Formula & Symmetry & Case & Functional & Near-Fermi-level density of states (DOS, window half-width ≈ 0.2 eV) [states/eV per atom] \\
\hline
V$_{2}$PtS$_{6}$ & C2/m & under 3 GPa & HSE12s & 0.128 \\